- a single N adatom on Rh(111): transition-state theory on PBEsol (remark: the same calculation in r2SCAN+rVV10 missed its lab check on barriers) adatom hop rate per path along the easy diffusion direction at 25 °C 1.4 s⁻¹, adatom hop rate per path along the easy diffusion direction at 100 °C 550 s⁻¹, adatom hop rate per path along the easy diffusion direction at 250 °C 490000 s⁻¹, adatom hop rate per path along the easy diffusion direction at 400 °C 2.1e+07 s⁻¹
- Zn2SnO4 (P4122) doped to 3.1×10²¹ cm⁻³ with Zr on the Sn sublattice (25% of sites), neutral dopants arranged periodically, fixed undoped r2SCAN cell, without spin-orbit interaction: HSE06 on r2SCAN geometries (remark: this method missed its lab check) computed doping-induced band gap change between the host-like band edges 0.329 eV